| crystal | symmetry | method | result | observed |
|---|---|---|---|---|
| monoclinic Ba₇CaNb₄V₄O₂₄ | Cm | r2SCAN+U | largest atomic magnetic moment 1.47 μB; volume magnetization μ0M 0.00 T; energy change from FM to the most stable non-FM ordering -16 meV per magnetic atom | - |
| tetragonal ZrO₂(101) surface | P4₂/nmc | r2SCAN+rVV10 | surface energy σ 1.4 J/m² | ZrO2 (tetragonal, P42/nmc): mean surface energy 0.9 J/m² (powder, nanostructure, surface enthalpy, nanocrystalline, area from XRD crystallite size, oxide melt solution calorimetry) |
| orthorhombic ScRh₃Ga₂ | Cmmm | r²SCAN | theoretical electronic band gap 0.0 eV | - |
| Cs2Sn3I8 | C2/m | HSE06 | formation energy -0.9 eV per atom | - |
| tetragonal MnPd₅Ge | P4/mmm | r²SCAN | largest atomic magnetic moment 4.21 μB; volume magnetization μ0M 0.00 T; magnitude of the spin polarisation P at the Fermi energy 0.00 %; energy change from FM to the most stable non-FM ordering -10 meV per magnetic atom | - |
| orthorhombic GdNiAl₂(130) surface | Cmcm | r²SCAN | surface energy σ 1.5 J/m² | - |
| tetragonal YPd₂Si₂(103) surface | I4/mmm | GGA-PBEsol | surface energy σ 1.5 J/m² | - |
| Ac2SnTe | P4/mmm | r²SCAN | bulk modulus B0 48 GPa | - |